Simulation summary

Calculations on a Sn atom (in C6H18SbSi2Sn; bonded to Sb, and to O of the surface) of the adsorbed product of the step O-SnCl* + Sb(SiMe3)3 → O-Sn(Sb(SiMe3)2)* + SiMe3Cl (earlier: SnCl2 binds at O-H and loses Cl as HCl) on α-cristobalite SiO2(101) surface with 4.9 single silanol groups per nm² (coverage 0.61 × 10¹⁴ cm⁻²) with PBEsol ΔSCF on r2SCAN+rVV10 geometries (remark: its lab check passed, but had no case like this; its calibration, in a metal, may not carry over; the product may have lower forms; less sure, as electrons probably drifted into a level that the hole pulls down) yield a core-level Sn 3d5/2 binding energy (from the vacuum level of the adsorbate-free surface, calibrated to one measured line) of 491.49 eV.
Calculations on a Sn atom (bonded to 4 Cl, and to O of the surface) of intact adsorbed SnCl4 on OH- and H-passivated Si(100)-2×1 (one of each per dimer, OH lining one side of the row and H the other) (coverage 0.85 × 10¹⁴ cm⁻²) with r2SCAN ΔSCF on r2SCAN+rVV10 geometries (remark: its lab check passed, but had no case like this; the surface is metastable, as it has a lower form; its calibration, in a metal, may not carry over; at best metastable, as a reacted form is lower; less sure, as electrons probably drifted into a level that the hole pulls down) yield a core-level Sn 3d5/2 binding energy (from the vacuum level of the adsorbate-free surface, calibrated to one measured line) of 492.03 eV.